compound	space group	case	functional	remark	result
La-substituted Ti site in an a-HfO2 stack with TiN(001) electrodes on both sides and 5.2 more O per square nanometre	-	d = 1.2 Å from the electrode's outermost plane, interface 1, 5 N + 1 O coordination, 8.6×10¹³ cm^-2	HSE	one site in one model	atoms-in-molecules (AIM) net charge on the lanthanum atom 2.10 e
ordered Ga0.875Al0.125As	F-43m	point defect La_Al, atomically ordered alloy	r²SCAN	-	Bader charge of the La atom in charge state 0 1.57 e